Computed values

## reaction CHC(O)CHCC(C)CC* + O* → CCC(C)CCHC(C)O* + OH* on the Ru(10-11) surface
RPBE//rev-vdW-DF2 results
remark: not checked against measurements
reaction energy (each species adsorbed separately): 0.13 eV